Calculated properties

HSE06 on r2SCAN geometries run on In-Ga-O in the amorphous phase (In:Ga at. ratio 1:5), O atom (bonded to 3 Ga at 1.85 to 1.99 Å), defect-free quenched configuration #5 (remark: such values missed their lab check; a learned potential made the glass) finished: ¹⁷O quadrupole coupling constant (C_Q) = 5.74 MHz
r2SCAN+rVV10 run on a parallel bilayer of WSi2N4 sliding from AbBcBbA BcCaCcB to AbBcBbA CaAbAaC stacking, under a vertical pressure of 1 GPa, sites lettered from the bottom, anions in capitals (remark: not checked against measurements) finished: a (constrained to the monolayer lattice constant aML) = 2.895 Å, change in the electrostatic potential rise from the vacuum below to the vacuum above = -326.8 mV, switchable P_2D (half the absolute change in vertical dipole per area) = 1.447 pC/m, sliding barrier ΔE = 16.28 meV per unit cell, barrier height per unit area along the sliding path = 2.243 meV/Å^2, interlayer shear strength = 672 MPa